1. ZnSiSe (space group P3m1, no. 156): HSE06 lowest q = 0 optical phonon frequency ν_opt (minus sign if imaginary) 79.19 cm^-1
2. NaAlAsH (space group P6_3mc, no. 186): PBEsol lowest q = 0 optical phonon frequency ν_opt (minus sign if imaginary) 58.42 cm^-1
3. IrHgO4 (space group P2/m, no. 10): PBEsol lowest q = 0 optical phonon frequency ν_opt (minus sign if imaginary) 46.17 cm^-1
4. SnSeHBr (space group R3m): vdW-DF2 lowest q = 0 optical phonon frequency ν_opt (minus sign if imaginary) -407.3 cm^-1
5. TiV3In2B2 (space group P3m1): SevenNet-0 (machine-learned potential) lowest q = 0 optical phonon frequency ν_opt (minus sign if imaginary) 55.02 cm^-1
6. Mn5Co6Si (space group Immm): MACE-MPA-0 (machine-learned potential) lowest q = 0 optical phonon frequency ν_opt (minus sign if imaginary) 114.6 cm^-1
7. PdNi5 (space group P-62m, no. 189): PBEsol lowest q = 0 optical phonon frequency ν_opt (minus sign if imaginary) 131.3 cm^-1
8. AlAuB4 (space group P6/mmm): MACE-MPA-0 (machine-learned potential) lowest q = 0 optical phonon frequency ν_opt (minus sign if imaginary) -134.2 cm^-1